DFT results

Crystal & Symmetry & Case & Method & Remark & Result \\
\hline
amorphous phase of In-Ga-Zn-O with 3:1:2 cation stoichiometry & - & O atom (bonded to 2 In and 2 Zn; 3.64 Å from the defect) at an O vacancy holding two H (charge 0; as two H on metals; the missing O was bonded to 2 In, 1 Ga and 1 Zn; nearest metals In at 2.0 Å, In at 2.2 Å, Ga at 2.3 Å, Zn at 2.8 Å and Ga at 3.3 Å) & r2SCAN meta-GGA & such values missed their lab check; a learned potential made the glass; includes a lasting rearrangement of the glass & ¹⁷O quadrupole coupling constant (C_Q) 1.54 MHz; EFG asymmetry parameter η 0.77 \\
Ru2Al3 & #139 & free-standing 0.87 nm thick (110) film, conduction along [1-1-1] at 300 K, 4 atomic planes thick & r2SCAN meta-GGA & not checked against measurements & ballistic conductance per unit width at E − EF = -0.2 eV 4.94 G₀/nm; ballistic conductance per unit width at E − EF = -0.1 eV 4.82 G₀/nm; ballistic conductance per unit width at E − EF = +0.1 eV 4.81 G₀/nm; ballistic conductance per unit width at E − EF = +0.2 eV 4.72 G₀/nm \\
otherwise clean GaN(10-10) & - & reaction H* + H* → H2(g) (recombinative desorption) at two bonded surface atoms (Sc-H and N-H), 1.32 nm² cell & transition-state theory on HSE06-D3(BJ)//r2SCAN+rVV10 & r2SCAN+rVV10 missed its lab check on barriers & log10 of the rate constant in s⁻¹ at 700 °C 8.1; log10 of the rate constant in s⁻¹ at 900 °C 8.9; log10 of the rate constant in s⁻¹ at 1100 °C 9.4 \\
free-standing (101) slab of tetragonal (P42/nmc) HfO2 with 6 cation layers & - & indexed on a 3.6 × 3.6 × 5.2 Å cell, with 2 H2O taken up on each face, doped with 1 La for Hf and 1 interstitial H per 45 Å² cell, dopants in the outermost cation layer at the face with the lower vacuum level before doping & r2SCAN+rVV10 & not checked against measurements; includes the doped film's leaving its phase; sensitive to the arrangement of H; the k-mesh can miss a band edge & IE at the face with the higher vacuum level in the undoped film 6.92 eV; surface ionization energy, face with the lower undoped-film vacuum level 4.32 eV; EA of the face with the higher vacuum level before doping 3.80 eV; electron affinity at the face with the lower pre-doping vacuum level 1.20 eV; theoretical E_gap (counting any surface states) 3.12 eV \\
SiHI2 adsorbed on the CH3O-precovered Si-terminated TaSi2(10-12) surface (7.9 CH3O/nm²) & - & lateral cell area: 1.53 nm² & rev-vdW-DF2 & this method missed its lab check on clean surfaces; the surface itself rearranges; the layer rearranges into a lower form than its reference; an adsorbed state may be short-lived; the search may have missed a lower arrangement of the layer; may include a further rebuilding of the surface & change in E_ads with respect to the pristine surface (positive = less strongly bound) 1.15 eV \\
GaF3 in its bulk form & R-3c & etch reaction GaF3(s) + en(g) → GaF3(en)(g) (en = ethylenediamine) & rev-vdW-DF2//r2SCAN+rVV10 & only r2SCAN+rVV10 has a lab check's verdict & total reaction energy per atom removed 0.32 eV \\
Ti-substituted ZrO2 with the tetragonal P42/nmc structure and an Ti cation fraction of 12.5% & - & on a (111) polar-phase template at 0% epitaxial strain, in its own energetically favored orientation, one Zr28Ti4O64 quasirandom configuration & r2SCAN meta-GGA & the same calculation in r2SCAN+rVV10 missed its lab check & total energy relative to the ferroelectric orthorhombic (Pca2_1) film 7.1 meV per formula unit \\
ZrN (zirconium nitride) & #225 & compressed along the [110] axis, cell otherwise free to relax & r2SCAN meta-GGA & - & transverse strain perpendicular to the loading direction and to [001] at 0.8% compressive strain 0.3 %; transverse strain perpendicular to the loading direction and to [001] at 2% compressive strain 0.8 %; transverse strain perpendicular to the loading direction and to [001] at 4% compressive strain 1.8 %; transverse strain perpendicular to the loading direction and to [001] at 6% compressive strain 2.7 %; transverse strain perpendicular to the loading direction and to [001] at 8% compressive strain 3.7 %; transverse strain perpendicular to the loading direction and to [001] at 10% compressive strain 4.8 % \\
3C-gallium phosphide & - & vacancy on P's site, in the q = +1 charge state & HSE06 (partly with r2SCAN force constants) + T-matrix & not checked against measurements; the defect's scattering is probably a little low; a charged defect's resonance can depend on the cell's size; a lower structure may have been missed; this charge state may not be the stable one; rough, as an atom is too loosely held to be harmonic & lowest resonance frequency of phonon scattering from scattering phase shifts, sharp and broad resonances alike 1.2 THz \\
hydroxylated rutile SnO2(110) with 4.7 terminal OH and 4.7 bridging OH per nm² & - & reaction O-H* + O-Sn(tBu)(NMe2)2* → (O)2Sn(tBu)(NMe2)* + HNMe2 (later ligand exchange; following O-H* + Sn(tBu)(NMe2)3 → O-Sn(tBu)(NMe2)2* + HNMe2; the grafted Sn is bonded to one O of the surface), lateral cell area of 1.29 nm² & r2SCAN+rVV10 & sensitive to the slab's thickness & zero-point energy correction to the reaction energy to the separated products -0.02 eV \\
TiSi2 & Cmcm & S migration by the interstitial mechanism, on the way S takes a site of Si and pushes that atom out & r2SCAN+rVV10 on rescaled r2SCAN geometries & not checked against measurements; an unconverged hop may be higher & classical energy barrier to three-dimensional migration (no ZPE) 1.38 eV; activation energy for three-dimensional migration including r2SCAN zero-point energy 1.35 eV \\
a (001) superlattice of perovskite CaTiO3 and CaHfO3 & - & 1 and 1 cation planes in turn, stress-free, space group P21 & r2SCAN+rVV10 & not checked against measurements & maximum displacement d_max of O from its ideal site 0.67 angstrom \\